DFT results

With r2SCAN meta-GGA, we obtain for Mn4VTa (space group F-43m) a site magnetic moment (max.) of 2.48 μB, a μ_0M of 0.00 T and an abs(P(E_F)) of 0.00 %.